First-principles data

[r2SCAN-D4//ωB97X-D3(BJ)] the gas-phase dissociative ionization e⁻ + Mn(MeCp) → Mn⁺ + MeCp + 2 e⁻ (remark: not checked against measurements): reaction threshold energy from thermochemistry at 0 K = 9.70 eV
[CCSD(T)//ωB97X-D3(BJ)] the gas-phase dissociative electron attachment e⁻ + MgEt(OH) → Mg(OH)⁻ + C2H5 (remark: not checked against measurements): reaction threshold energy from thermochemistry at 0 K = 1.29 eV